Simulation summary

crystal & space group & functional & m$_{h}$* (harmonic average over directions) [mₑ] \\
\hline
ScGe$_{2}$SbSe$_{4}$S & Cm, monoclinic & r²SCAN+rVV10 & 0.147 \\